crystal  space group  case  theory  remark  result
a Si vacancy near the interface of Si3N4 on Si(001)  -  9.3 Å into the Si from interface 2, at a site bonded to 4 Si  HSE06 hybrid DFT  one site in one model; a nearby site is lower; a lower state of another sort isn't counted; this method missed its lab check  thermodynamic transition level ε(+2/+1) relative to the Si valence band maximum 0.00 eV; depth of the (+2/+1) transition level below the Si conduction band edge 1.12 eV; trap energy ET − EV for the +2/+1 transition, with respect to the a-Si3N4 valence band 1.37 eV; EC − Et (+2/+1, a-Si3N4) 3.07 eV; thermodynamic transition level ε(+1/0) relative to the Si valence band maximum 0.13 eV; depth of the (+1/0) transition level below the Si conduction band edge 1.00 eV
MoC  P-6m2  Cu on C's site  RPBE on r2SCAN geometries  not checked against measurements  dissolution energy of Cu with bulk Cu and diamond as reference states 5.45 eV
clean Cu(111) surface  -  reaction Hf(NMe2)4 → C8H23HfN4* + H* (by C-H scission; Hf(NMe2)4 = tetrakis(dimethylamido)hafnium) at a full inhibitor layer of methanesulfonic acid (bound by MeSO3H → CH3SO3* + ½ H2; 5.4 per nm²), less one molecule per cell,, supercell area of 1.48 nm²  optB88-vdW//r2SCAN+rVV10  not checked against measurements; an unconfirmed saddle; the inhibitors move aside, over an unknown barrier; the reference layer relaxed to a lower form  transition-state energy relative to the separated reactants -1.08 eV; ETS − EIS, with the adsorbed state as initial state (IS) 0.48 eV
Cu2O(100) with 5.6 bridging OH per nm² (a model of copper's native oxide)  -  reaction SiMe2(NMe2)2 → SiMe2(NMe2)* + NMe2* (with further changes of bonds; SiMe2(NMe2)2 = bis(dimethylamino)dimethylsilane), 1.43 nm² cell  r2SCAN+rVV10  other bonds change too  interatomic distance across the newly formed Si–O bond in the relaxed product 1.61 Å; interatomic distance across the newly formed N–Cu bond in the relaxed product 1.90 Å